Computed values

## FLa₂NSe [No. 12]
PET-MAD-S 1.6 (machine-learned potential) results
B_0: 62 GPa

## As4Te3S3 [Cm], +2.4% biaxial strain in the (001) plane
r2SCAN+D3(BJ) results
remark: doubtful
conduction-band effective mass: 0.28 m_0